DFT results

Task: estimate the HSE06 hybrid DFT result for Zn11Sr (No. 141) (at the r2SCAN equilibrium geometry).
Answer: specific Sharvin conductance, (001) plane 0.271 ×10¹⁵ S/m², specific Sharvin conductance, (100) plane 0.314 ×10¹⁵ S/m², specific Sharvin conductance, (110) plane 0.307 ×10¹⁵ S/m², specific Sharvin conductance, (101) plane 0.298 ×10¹⁵ S/m² and specific Sharvin conductance, (111) plane 0.307 ×10¹⁵ S/m²

Q: What does LAK give for Ca5Si3 (No. 140) (at the r2SCAN equilibrium geometry) (remark: the structure isn't fully relaxed; its Fermi surface is small, so slight doping could change this greatly)?
A: The specific Sharvin conductance, (001) plane is 0.0293 ×10¹⁵ S/m², the specific Sharvin conductance, (100) plane is 0.0320 ×10¹⁵ S/m², the specific Sharvin conductance, (110) plane is 0.0322 ×10¹⁵ S/m², the specific Sharvin conductance, (101) plane is 0.0320 ×10¹⁵ S/m² and the specific Sharvin conductance, (111) plane is 0.0322 ×10¹⁵ S/m².

Q: What does r²SCAN + spin-orbit coupling give for Ni16La7 (No. 121) (at the r2SCAN equilibrium geometry)?
A: The specific Sharvin conductance, (001) plane is 0.224 ×10¹⁵ S/m², the specific Sharvin conductance, (100) plane is 0.216 ×10¹⁵ S/m², the specific Sharvin conductance, (110) plane is 0.220 ×10¹⁵ S/m², the specific Sharvin conductance, (101) plane is 0.225 ×10¹⁵ S/m² and the specific Sharvin conductance, (111) plane is 0.225 ×10¹⁵ S/m².

Task: estimate the r²SCAN + spin-orbit coupling result for GaAu2Mg (No. 194) (remark: not checked against measurements).
Answer: specific Sharvin conductance, (0001) plane 0.343 ×10¹⁵ S/m², specific Sharvin conductance, (10-10) plane 0.584 ×10¹⁵ S/m², specific Sharvin conductance, (11-20) plane 0.560 ×10¹⁵ S/m², specific Sharvin conductance, (10-11) plane 0.556 ×10¹⁵ S/m² and average Sharvin conductance per unit area over all plane orientations 0.508 ×10¹⁵ S/m²

Task: estimate the HSE06 hybrid DFT result for TaSnS2 (No. 194) (at the r2SCAN equilibrium geometry).
Answer: specific Sharvin conductance, (0001) plane 0.101 ×10¹⁵ S/m², specific Sharvin conductance, (10-10) plane 0.338 ×10¹⁵ S/m², specific Sharvin conductance, (11-20) plane 0.320 ×10¹⁵ S/m² and specific Sharvin conductance, (10-11) plane 0.338 ×10¹⁵ S/m²

Task: estimate the HSE06 hybrid DFT result for W (Im-3m) (r2SCAN structure).
Answer: specific Sharvin conductance, (001) plane 0.796 ×10¹⁵ S/m², specific Sharvin conductance, (110) plane 0.713 ×10¹⁵ S/m² and specific Sharvin conductance, (111) plane 0.750 ×10¹⁵ S/m²

Task: estimate the LAK result for CrB-type AlHf (r²SCAN geometry, a < c < b setting).
Answer: specific Sharvin conductance, (001) plane 0.441 ×10¹⁵ S/m², specific Sharvin conductance, (100) plane 0.834 ×10¹⁵ S/m², specific Sharvin conductance, (010) plane 0.409 ×10¹⁵ S/m², specific Sharvin conductance, (110) plane 0.816 ×10¹⁵ S/m², specific Sharvin conductance, (101) plane 0.747 ×10¹⁵ S/m² and specific Sharvin conductance, (011) plane 0.436 ×10¹⁵ S/m²

Task: estimate the LAK result for BaLi2Si (No. 59) (r²SCAN geometry, a < c < b setting) (remark: its Fermi surface is small, so slight doping could change this greatly).
Answer: specific Sharvin conductance, (001) plane 0.0110 ×10¹⁵ S/m², specific Sharvin conductance, (100) plane 0.0177 ×10¹⁵ S/m², specific Sharvin conductance, (010) plane 0.00969 ×10¹⁵ S/m², specific Sharvin conductance, (110) plane 0.0159 ×10¹⁵ S/m², specific Sharvin conductance, (101) plane 0.0164 ×10¹⁵ S/m² and specific Sharvin conductance, (011) plane 0.0123 ×10¹⁵ S/m²